Crystal, Symmetry, Case, Method, Vacuum work function [eV]
cubic NiAlP(110), F-43m, thickness t = 7.7 Å, PBEsol, 4.5